PdYb3 (Pnma, orthorhombic) by r²SCAN -> number of 5d electrons per ytterbium atom in filled states 1.5, Yb 5d-band center vs. EF (occupied states) -1.79 eV, number of 4f electrons per ytterbium atom in filled states 13.8, Yb 4f-band center vs. EF (occupied states) -0.29 eV, number of 4d electrons per palladium atom in filled states 9.3, Pd 4d-band center vs. EF (occupied states) -3.47 eV
C15H17Br2FeN2O3 (P-1, triclinic) by r2SCAN+rVV10 -> number of 2p electrons per carbon atom in filled states 2.7, band center ε_2p − E_VBM of occupied C states -5.69 eV, number of 2p electrons per oxygen atom in filled states 4.8, band center ε_2p − E_VBM of occupied O states -3.74 eV, number of 4p electrons per bromine atom in filled states 5.0, band center ε_4p − E_VBM of occupied Br states -3.24 eV
C16H17ClO6 (C2) by r2SCAN+rVV10 -> number of 3p electrons per chlorine atom in filled states 5.1, band center ε_3p − E_VBM of occupied Cl states -2.08 eV
Cr2MnNZn (Amm2, orthorhombic) by r²SCAN -> number of 3d electrons per chromium atom in filled states 5.0, Cr 3d-band center vs. EF (occupied states) -2.54 eV, number of 3d electrons per manganese atom in filled states 5.5, Mn 3d-band center vs. EF (occupied states) -3.29 eV, number of 3d electrons per zinc atom in filled states 9.9, Zn 3d-band center vs. EF (occupied states) -7.58 eV
IrNi3Y3 (Cmcm, orthorhombic) by r²SCAN -> number of 4d electrons per yttrium atom in filled states 2.1, Y 4d-band center vs. EF (occupied states) -2.31 eV, number of 3d electrons per nickel atom in filled states 8.8, Ni 3d-band center vs. EF (occupied states) -1.99 eV, number of 5d electrons per iridium atom in filled states 8.1, Ir 5d-band center vs. EF (occupied states) -2.81 eV
SbO(AsO4) (P212121) by r²SCAN -> number of 5s electrons per antimony atom in filled states 0.7, band center ε_5s − E_VBM of occupied Sb states -8.63 eV, number of 5p electrons per antimony atom in filled states 1.1, band center ε_5p − E_VBM of occupied Sb states -5.21 eV, number of 4s electrons per arsenic atom in filled states 0.5, band center ε_4s − E_VBM of occupied As states -9.15 eV
Ge3La2Mg (Pnma, orthorhombic) by r²SCAN -> number of 4p electrons per germanium atom in filled states 3.1, Ge 4p-band center vs. EF (occupied states) -2.22 eV
Ir5Ti4Y (P4/mmm, tetragonal) by r²SCAN -> number of 4d electrons per yttrium atom in filled states 2.2, Y 4d-band center vs. EF (occupied states) -2.50 eV, number of 3d electrons per titanium atom in filled states 2.8, Ti 3d-band center vs. EF (occupied states) -3.42 eV, number of 5d electrons per iridium atom in filled states 8.0, Ir 5d-band center vs. EF (occupied states) -3.79 eV
NbSeTe (P3m1, trigonal) by r2SCAN+rVV10 -> number of 4p electrons per selenium atom in filled states 4.3, Se 4p-band center vs. EF (occupied states) -3.60 eV
In2MoNi9 (P4/mmm, tetragonal) by r²SCAN -> number of 5p electrons per indium atom in filled states 2.5, In 5p-band center vs. EF (occupied states) -4.13 eV
NH4Eu(SO4)2 (P21/c) by r2SCAN+rVV10 -> number of 4f electrons per europium atom in filled states 6.2, band center ε_4f − E_VBM of occupied Eu states -0.87 eV, number of 3p electrons per sulfur atom in filled states 1.2, band center ε_3p − E_VBM of occupied S states -6.08 eV, number of 2p electrons per oxygen atom in filled states 4.8, band center ε_2p − E_VBM of occupied O states -2.79 eV
Nb2Cr4Zn3C3 (C2/c) by r²SCAN -> number of 2p electrons per carbon atom in filled states 3.3, C 2p-band center vs. EF (occupied states) -4.84 eV
Cr2CsGaO8 (P-3m1, trigonal) by r²SCAN -> number of 5p electrons per cesium atom in filled states 5.9, band center ε_5p − E_VBM of occupied Cs states -5.51 eV, number of 4s electrons per gallium atom in filled states 0.4, band center ε_4s − E_VBM of occupied Ga states -6.62 eV, number of 4p electrons per gallium atom in filled states 0.7, band center ε_4p − E_VBM of occupied Ga states -4.59 eV
BaCr2O4 (Pmmn, orthorhombic) by r2SCAN+U -> number of 5p electrons per barium atom in filled states 5.8, band center ε_5p − E_VBM of occupied Ba states -11.98 eV, number of 3d electrons per chromium atom in filled states 4.1, band center ε_3d − E_VBM of occupied Cr states -2.16 eV, number of 2p electrons per oxygen atom in filled states 5.1, band center ε_2p − E_VBM of occupied O states -3.32 eV
Au9Mg2Zn3 (C222, orthorhombic) by r²SCAN -> number of 5d electrons per gold atom in filled states 9.8, Au 5d-band center vs. EF (occupied states) -4.81 eV, number of 3d electrons per zinc atom in filled states 10, Zn 3d-band center vs. EF (occupied states) -7.76 eV
H-LiO8Ta3 (Pmma, orthorhombic) by r²SCAN -> number of 5d electrons per tantalum atom in filled states 2.3, band center ε_5d − E_VBM of occupied Ta states -4.09 eV, number of 2p electrons per oxygen atom in filled states 4.9, band center ε_2p − E_VBM of occupied O states -2.73 eV
TlGdSiS4 (P21) by r2SCAN+rVV10 -> number of 6s electrons per thallium atom in filled states 1.9, band center ε_6s − E_VBM of occupied Tl states -3.55 eV, number of 6p electrons per thallium atom in filled states 0.8, number of 5d electrons per gadolinium atom in filled states 1.7, number of 4f electrons per gadolinium atom in filled states 7.1, band center ε_4f − E_VBM of occupied Gd states -4.16 eV
GeNV3 (Cmcm, orthorhombic) by r²SCAN -> number of 2p electrons per nitrogen atom in filled states 4.1, N 2p-band center vs. EF (occupied states) -6.43 eV
InOTi3 (Pm-3m, cubic) by r²SCAN -> number of 3d electrons per titanium atom in filled states 2.9, Ti 3d-band center vs. EF (occupied states) -1.79 eV, number of 5s electrons per indium atom in filled states 1.2, In 5s-band center vs. EF (occupied states) -6.79 eV, number of 5p electrons per indium atom in filled states 2.7, In 5p-band center vs. EF (occupied states) -2.74 eV
AgCaZn11 (C2/m, monoclinic) by r²SCAN -> number of 4d electrons per silver atom in filled states 9.8, Ag 4d-band center vs. EF (occupied states) -5.67 eV, number of 3d electrons per zinc atom in filled states 10, Zn 3d-band center vs. EF (occupied states) -7.68 eV
Ga3Ni2RuSc3 (P-62m, hexagonal) by r²SCAN -> number of 4s electrons per gallium atom in filled states 1.2, Ga 4s-band center vs. EF (occupied states) -6.79 eV, number of 4p electrons per gallium atom in filled states 2.4, Ga 4p-band center vs. EF (occupied states) -2.74 eV
CdTiGeO5 (C2/c) by r²SCAN -> number of 4p electrons per germanium atom in filled states 1.0, band center ε_4p − E_VBM of occupied Ge states -3.95 eV, number of 2p electrons per oxygen atom in filled states 5.0, band center ε_2p − E_VBM of occupied O states -2.23 eV
AgAuTe (F-43m, cubic) by r²SCAN -> number of 5p electrons per tellurium atom in filled states 4.5, Te 5p-band center vs. EF (occupied states) -3.57 eV
FeHf2Ni9 (P4/mmm, tetragonal) by r²SCAN -> number of 5d electrons per hafnium atom in filled states 3.3, Hf 5d-band center vs. EF (occupied states) -3.39 eV, number of 3d electrons per iron atom in filled states 6.5, Fe 3d-band center vs. EF (occupied states) -3.90 eV, number of 3d electrons per nickel atom in filled states 8.8, Ni 3d-band center vs. EF (occupied states) -2.23 eV
Cs2Ge3O9Ti (P63/m, hexagonal) by r²SCAN -> number of 4p electrons per germanium atom in filled states 1.0, band center ε_4p − E_VBM of occupied Ge states -4.02 eV, number of 2p electrons per oxygen atom in filled states 5.0, band center ε_2p − E_VBM of occupied O states -2.09 eV
Ba6BiPt3 (P21/m, monoclinic) by r²SCAN -> number of 6p electrons per bismuth atom in filled states 4.8, Bi 6p-band center vs. EF (occupied states) -1.53 eV
O6Ra2SbTl (Fm-3m, cubic) by r²SCAN -> number of 5p electrons per antimony atom in filled states 1.1, Sb 5p-band center vs. EF (occupied states) -4.05 eV, number of 2p electrons per oxygen atom in filled states 5.2, O 2p-band center vs. EF (occupied states) -1.51 eV
Fe6Ni5Pt (Cmmm, orthorhombic) by r²SCAN -> number of 3d electrons per iron atom in filled states 6.7, Fe 3d-band center vs. EF (occupied states) -3.01 eV, number of 3d electrons per nickel atom in filled states 8.8, Ni 3d-band center vs. EF (occupied states) -2.28 eV, number of 5d electrons per platinum atom in filled states 9.0, Pt 5d-band center vs. EF (occupied states) -4.12 eV
CdLi2O4Pb (I-42m, tetragonal) by r²SCAN -> number of 6s electrons per lead atom in filled states 1.0, band center ε_6s − E_VBM of occupied Pb states -6.30 eV, number of 6p electrons per lead atom in filled states 1.0, band center ε_6p − E_VBM of occupied Pb states -2.57 eV, number of 4d electrons per cadmium atom in filled states 9.9, band center ε_4d − E_VBM of occupied Cd states -6.03 eV
Ca3PSb (Pnma, orthorhombic) by r2SCAN+rVV10 -> number of 5s electrons per antimony atom in filled states 1.8, band center ε_5s − E_VBM of occupied Sb states -8.00 eV, number of 5p electrons per antimony atom in filled states 4.9, band center ε_5p − E_VBM of occupied Sb states -1.07 eV, number of 3p electrons per phosphorus atom in filled states 5.0, band center ε_3p − E_VBM of occupied P states -1.37 eV
C12H14CdCl2N2 (P21/c) by r2SCAN+rVV10 -> number of 2p electrons per carbon atom in filled states 2.9, band center ε_2p − E_VBM of occupied C states -4.46 eV, number of 3p electrons per chlorine atom in filled states 5.7, band center ε_3p − E_VBM of occupied Cl states -1.05 eV
B12Cs2I12 (R-3, rhombohedral) by r2SCAN+rVV10 -> number of 5p electrons per cesium atom in filled states 6.0, band center ε_5p − E_VBM of occupied Cs states -7.70 eV, number of 2p electrons per boron atom in filled states 2.4, number of 5p electrons per iodine atom in filled states 5.1, band center ε_5p − E_VBM of occupied I states -1.73 eV